Relaxed structures from a DFT study of the etch step *NiCl + *Cl → NiCl2(g) (the Ni is an adatom, and takes Cl from the terrace) on Ni(111) with 1.2 Cl per nm² on its terrace

They can include metastable forms and reference structures, such as a clean host or a free molecule. Learned potentials proposed many of the starting structures, and made any amorphous part.

A slab (Cl2Ni65, net moment 51.1 μB), relaxed in r2SCAN+rVV10 with the first 32 atoms held:
67
Lattice="9.8011 0 0 -4.9006 8.488 0 0 0 20" pbc="T T F"
Ni 0 1.415 6
Ni 2.45 1.415 6
Ni 4.901 1.415 6
Ni 7.351 1.415 6
Ni -1.225 3.537 6
Ni 1.225 3.537 6
Ni 3.675 3.537 6
Ni 6.126 3.537 6
Ni -2.45 5.659 6
Ni 0 5.659 6
Ni 2.45 5.659 6
Ni 4.901 5.659 6
Ni -3.675 7.781 6
Ni -1.225 7.781 6
Ni 1.225 7.781 6
Ni 3.675 7.781 6
Ni 1.225 0.707 8.001
Ni 3.675 0.707 8.001
Ni 6.126 0.707 8.001
Ni 8.576 0.707 8.001
Ni 0 2.829 8.001
Ni 2.45 2.829 8.001
Ni 4.901 2.829 8.001
Ni 7.351 2.829 8.001
Ni -1.225 4.951 8.001
Ni 1.225 4.951 8.001
Ni 3.675 4.951 8.001
Ni 6.126 4.951 8.001
Ni -2.45 7.073 8.001
Ni 0 7.073 8.001
Ni 2.45 7.073 8.001
Ni 4.901 7.073 8.001
Ni 7.355 0.001 9.986
Ni -1.223 2.137 10.013
Ni 1.227 2.113 9.973
Ni 3.678 2.121 9.995
Ni 6.133 2.121 9.987
Ni -0.007 4.239 9.986
Ni 4.91 4.245 9.994
Ni 2.456 4.252 9.982
Ni -3.668 6.362 9.995
Ni -1.229 6.364 9.989
Ni 1.234 6.362 9.981
Ni 3.679 6.363 9.983
Ni -4.886 8.479 10.027
Ni -2.447 8.479 9.991
Ni -0.01 8.47 10.03
Ni -2.432 4.254 10.053
Ni 1.267 3.512 11.912
Ni 0.033 5.676 11.918
Ni 0.004 1.406 11.968
Ni 2.465 1.442 11.955
Ni 4.913 1.423 11.981
Ni 7.348 1.403 11.973
Ni 3.687 3.535 11.999
Ni 6.117 3.521 11.98
Ni -2.457 5.63 12.015
Ni 4.865 5.636 11.963
Ni 2.448 5.652 12.016
Ni -3.711 7.797 12.014
Ni -1.187 7.802 12.022
Ni 1.248 7.783 11.996
Ni 3.661 7.771 11.973
Ni -1.21 3.528 12.139
Ni 0.957 4.746 13.776
Cl -2.465 7.094 13.793
Cl -0.81 3.645 14.43

A slab (Cl2Ni65, net moment 50.9 μB), relaxed in r2SCAN+rVV10 with the first 32 atoms held:
67
Lattice="9.8011 0 0 -4.9006 8.488 0 0 0 20" pbc="T T F"
Ni 0 1.415 6
Ni 2.45 1.415 6
Ni 4.901 1.415 6
Ni 7.351 1.415 6
Ni -1.225 3.537 6
Ni 1.225 3.537 6
Ni 3.675 3.537 6
Ni 6.126 3.537 6
Ni -2.45 5.659 6
Ni 0 5.659 6
Ni 2.45 5.659 6
Ni 4.901 5.659 6
Ni -3.675 7.781 6
Ni -1.225 7.781 6
Ni 1.225 7.781 6
Ni 3.675 7.781 6
Ni 1.225 0.707 8.001
Ni 3.675 0.707 8.001
Ni 6.126 0.707 8.001
Ni 8.576 0.707 8.001
Ni 0 2.829 8.001
Ni 2.45 2.829 8.001
Ni 4.901 2.829 8.001
Ni 7.351 2.829 8.001
Ni -1.225 4.951 8.001
Ni 1.225 4.951 8.001
Ni 3.675 4.951 8.001
Ni 6.126 4.951 8.001
Ni -2.45 7.073 8.001
Ni 0 7.073 8.001
Ni 2.45 7.073 8.001
Ni 4.901 7.073 8.001
Ni 0.006 0.002 9.995
Ni 2.453 0.002 9.996
Ni -1.203 2.107 10.027
Ni 1.229 2.123 9.999
Ni 3.662 2.107 10.028
Ni 6.13 2.117 9.984
Ni -2.442 4.238 9.986
Ni 0.012 4.232 9.983
Ni 2.447 4.232 9.982
Ni 4.901 4.238 9.987
Ni -3.671 6.384 10.019
Ni -1.224 6.369 9.974
Ni 1.23 6.372 9.993
Ni 3.684 6.369 9.973
Ni 0.015 8.477 10.02
Ni 2.446 8.477 10.02
Ni -0.037 5.638 11.924
Ni 2.499 5.638 11.922
Ni -0.026 1.436 12.022
Ni 2.487 1.437 12.024
Ni 4.916 1.421 11.976
Ni 7.345 1.422 11.976
Ni -1.232 3.537 11.993
Ni 3.694 3.538 11.993
Ni 6.131 3.532 11.972
Ni 1.231 3.587 12.008
Ni -2.449 5.638 11.966
Ni 4.91 5.638 11.967
Ni -3.67 7.735 12.016
Ni -1.205 7.758 11.954
Ni 3.667 7.758 11.956
Ni 1.231 7.77 12.141
Cl 1.231 0.69 13.791
Ni 1.234 5.376 13.775
Cl 1.245 7.451 14.452

A slab (Cl2Ni65, net moment 51 μB), relaxed in r2SCAN+rVV10 with the first 32 atoms held:
67
Lattice="9.8011 0 0 -4.9006 8.488 0 0 0 20" pbc="T T F"
Ni 0 1.415 6
Ni 2.45 1.415 6
Ni 4.901 1.415 6
Ni 7.351 1.415 6
Ni -1.225 3.537 6
Ni 1.225 3.537 6
Ni 3.675 3.537 6
Ni 6.126 3.537 6
Ni -2.45 5.659 6
Ni 0 5.659 6
Ni 2.45 5.659 6
Ni 4.901 5.659 6
Ni -3.675 7.781 6
Ni -1.225 7.781 6
Ni 1.225 7.781 6
Ni 3.675 7.781 6
Ni 1.225 0.707 8.001
Ni 3.675 0.707 8.001
Ni 6.126 0.707 8.001
Ni 8.576 0.707 8.001
Ni 0 2.829 8.001
Ni 2.45 2.829 8.001
Ni 4.901 2.829 8.001
Ni 7.351 2.829 8.001
Ni -1.225 4.951 8.001
Ni 1.225 4.951 8.001
Ni 3.675 4.951 8.001
Ni 6.126 4.951 8.001
Ni -2.45 7.073 8.001
Ni 0 7.073 8.001
Ni 2.45 7.073 8.001
Ni 4.901 7.073 8.001
Ni -0.001 0.001 10.002
Ni 2.462 0.003 9.995
Ni 4.917 0.007 10.05
Ni 1.233 2.126 9.984
Ni 3.687 2.12 10
Ni 6.123 2.118 9.998
Ni 8.575 2.119 9.995
Ni 0.01 4.238 9.974
Ni 2.468 4.22 10.013
Ni 4.899 4.23 10.003
Ni 7.341 4.228 10.029
Ni -3.672 6.36 9.988
Ni -1.221 6.367 9.967
Ni 1.228 6.374 9.982
Ni 3.681 6.363 9.972
Ni 2.437 8.479 10.021
Ni -0.034 5.64 11.913
Ni 2.488 5.647 11.911
Ni 0.011 1.42 11.981
Ni 2.418 1.398 11.964
Ni 4.901 1.375 12.021
Ni 7.394 1.401 11.968
Ni -1.205 3.53 11.997
Ni 1.215 3.551 12.01
Ni 6.172 3.554 12.028
Ni -2.446 5.667 11.969
Ni 4.917 5.695 11.955
Ni -3.669 7.781 11.983
Ni -1.245 7.767 11.968
Ni 3.702 7.78 11.973
Ni 3.642 3.55 12.058
Ni 1.234 7.759 12.138
Cl 4.928 2.811 13.807
Ni 1.231 5.337 13.767
Cl 1.269 7.41 14.441

A slab (Cl2Ni65, net moment 51.1 μB), relaxed in r2SCAN+rVV10 with the first 32 atoms held:
67
Lattice="9.8011 0 0 -4.9006 8.488 0 0 0 20" pbc="T T F"
Ni 0 1.415 6
Ni 2.45 1.415 6
Ni 4.901 1.415 6
Ni 7.351 1.415 6
Ni -1.225 3.537 6
Ni 1.225 3.537 6
Ni 3.675 3.537 6
Ni 6.126 3.537 6
Ni -2.45 5.659 6
Ni 0 5.659 6
Ni 2.45 5.659 6
Ni 4.901 5.659 6
Ni -3.675 7.781 6
Ni -1.225 7.781 6
Ni 1.225 7.781 6
Ni 3.675 7.781 6
Ni 1.225 0.707 8.001
Ni 3.675 0.707 8.001
Ni 6.126 0.707 8.001
Ni 8.576 0.707 8.001
Ni 0 2.829 8.001
Ni 2.45 2.829 8.001
Ni 4.901 2.829 8.001
Ni 7.351 2.829 8.001
Ni -1.225 4.951 8.001
Ni 1.225 4.951 8.001
Ni 3.675 4.951 8.001
Ni 6.126 4.951 8.001
Ni -2.45 7.073 8.001
Ni 0 7.073 8.001
Ni 2.45 7.073 8.001
Ni 4.901 7.073 8.001
Ni 2.457 0.001 9.993
Ni -1.219 2.125 9.99
Ni 1.229 2.126 9.987
Ni 3.678 2.133 10.01
Ni 6.126 2.122 9.989
Ni -2.446 4.242 9.992
Ni 2.46 4.239 9.999
Ni 4.892 4.236 10.01
Ni 0.008 4.251 10.003
Ni -3.672 6.36 9.993
Ni -1.208 6.356 10.004
Ni 1.223 6.356 10.003
Ni 3.674 6.361 9.987
Ni -4.899 8.487 9.987
Ni 0.004 8.485 9.992
Ni 2.451 8.482 9.99
Ni -0.001 1.406 11.97
Ni 2.442 1.394 11.97
Ni 4.914 1.404 11.968
Ni 7.358 1.411 11.976
Ni -1.234 3.517 11.974
Ni 1.217 3.513 11.955
Ni 6.142 3.53 11.968
Ni -2.463 5.658 11.967
Ni 2.467 5.678 11.955
Ni 4.914 5.676 11.97
Ni -3.675 7.78 11.976
Ni -1.231 7.792 11.967
Ni 1.238 7.799 11.974
Ni 3.683 7.786 11.97
Ni 3.685 3.531 12.084
Ni -0.004 5.661 12.071
Ni 1.77 4.638 13.949
Cl 3.597 3.578 14.355
Cl -0.061 5.703 14.35

A slab (Cl2Ni65, net moment 51.1 μB), relaxed in r2SCAN+rVV10 with the first 32 atoms held:
67
Lattice="9.8011 0 0 -4.9006 8.488 0 0 0 20" pbc="T T F"
Ni 0 1.415 6
Ni 2.45 1.415 6
Ni 4.901 1.415 6
Ni 7.351 1.415 6
Ni -1.225 3.537 6
Ni 1.225 3.537 6
Ni 3.675 3.537 6
Ni 6.126 3.537 6
Ni -2.45 5.659 6
Ni 0 5.659 6
Ni 2.45 5.659 6
Ni 4.901 5.659 6
Ni -3.675 7.781 6
Ni -1.225 7.781 6
Ni 1.225 7.781 6
Ni 3.675 7.781 6
Ni 1.225 0.707 8.001
Ni 3.675 0.707 8.001
Ni 6.126 0.707 8.001
Ni 8.576 0.707 8.001
Ni 0 2.829 8.001
Ni 2.45 2.829 8.001
Ni 4.901 2.829 8.001
Ni 7.351 2.829 8.001
Ni -1.225 4.951 8.001
Ni 1.225 4.951 8.001
Ni 3.675 4.951 8.001
Ni 6.126 4.951 8.001
Ni -2.45 7.073 8.001
Ni 0 7.073 8.001
Ni 2.45 7.073 8.001
Ni 4.901 7.073 8.001
Ni 2.463 0.003 10.006
Ni 1.23 2.128 9.995
Ni 3.681 2.122 9.999
Ni 6.128 2.114 9.992
Ni 8.579 2.115 9.99
Ni -2.446 4.237 9.986
Ni 0.017 4.233 10.008
Ni 2.455 4.239 9.986
Ni 4.886 4.229 10.025
Ni -3.667 6.357 9.985
Ni -1.212 6.357 9.992
Ni 1.225 6.368 9.99
Ni 3.683 6.363 9.974
Ni -4.898 8.484 9.985
Ni 0.014 8.48 10.007
Ni 2.44 8.473 10.022
Ni 2.491 5.687 11.907
Ni -0.009 1.396 11.964
Ni 2.449 1.377 11.967
Ni 4.915 1.414 11.963
Ni 7.36 1.418 11.978
Ni -1.24 3.521 11.981
Ni 1.209 3.532 12.018
Ni 3.688 3.54 12.05
Ni 6.135 3.533 11.981
Ni -2.449 5.648 11.969
Ni -0.01 5.627 11.967
Ni 4.924 5.664 11.969
Ni -3.672 7.769 11.978
Ni -1.235 7.768 11.977
Ni 3.704 7.782 11.968
Ni 1.228 7.778 12.095
Ni 1.393 5.348 13.901
Cl 2.371 3.397 14.098
Cl 0.908 7.384 14.342

A slab (Cl2Ni65, net moment 51.1 μB), relaxed in r2SCAN+rVV10 with the first 32 atoms held:
67
Lattice="9.8011 0 0 -4.9006 8.488 0 0 0 20" pbc="T T F"
Ni 0 1.415 6
Ni 2.45 1.415 6
Ni 4.901 1.415 6
Ni 7.351 1.415 6
Ni -1.225 3.537 6
Ni 1.225 3.537 6
Ni 3.675 3.537 6
Ni 6.126 3.537 6
Ni -2.45 5.659 6
Ni 0 5.659 6
Ni 2.45 5.659 6
Ni 4.901 5.659 6
Ni -3.675 7.781 6
Ni -1.225 7.781 6
Ni 1.225 7.781 6
Ni 3.675 7.781 6
Ni 1.225 0.707 8.001
Ni 3.675 0.707 8.001
Ni 6.126 0.707 8.001
Ni 8.576 0.707 8.001
Ni 0 2.829 8.001
Ni 2.45 2.829 8.001
Ni 4.901 2.829 8.001
Ni 7.351 2.829 8.001
Ni -1.225 4.951 8.001
Ni 1.225 4.951 8.001
Ni 3.675 4.951 8.001
Ni 6.126 4.951 8.001
Ni -2.45 7.073 8.001
Ni 0 7.073 8.001
Ni 2.45 7.073 8.001
Ni 4.901 7.073 8.001
Ni 2.458 0.014 10.021
Ni -1.217 2.123 9.984
Ni 1.235 2.112 9.988
Ni 3.677 2.124 9.999
Ni 6.126 2.119 9.99
Ni -2.447 4.244 9.987
Ni 2.456 4.239 9.979
Ni 4.887 4.233 10.019
Ni 0 4.255 9.992
Ni -3.671 6.364 9.988
Ni -1.207 6.359 10.01
Ni 1.229 6.355 10.005
Ni 3.674 6.36 9.991
Ni -4.896 8.485 9.988
Ni 0.008 8.485 9.996
Ni 2.451 8.48 9.999
Ni 1.185 3.52 11.899
Ni -0.009 1.399 11.964
Ni 2.458 1.409 12.05
Ni 4.939 1.401 11.961
Ni 7.365 1.412 11.979
Ni -1.239 3.524 11.967
Ni 3.698 3.548 12.039
Ni 6.145 3.538 11.97
Ni -2.455 5.657 11.97
Ni 2.49 5.653 11.964
Ni 4.924 5.672 11.979
Ni -3.672 7.776 11.981
Ni -1.225 7.781 11.968
Ni 1.248 7.789 11.984
Ni 3.688 7.778 11.974
Ni 0.004 5.662 12.085
Ni 1.919 4.378 13.906
Cl 3.134 2.569 14.116
Cl 0.404 5.822 14.346
